Simulation summary

According to r2SCAN, CsMnN2 [Cmce, no. 64] has a formation enthalpy of -0.36 eV/atom.

According to r2SCAN, Ir8Pd3Hg3CdGa9 [Pmm2] has a formation enthalpy of -0.39 eV/atom.